- ScHS$_{2}$ (Cmc2$_{1}$): r2SCAN+rVV10 volume 19.7 Å³/atom
- NbPtSn (F$\bar{4}$3m): DFT (PBE) volume 20.9 Å³/atom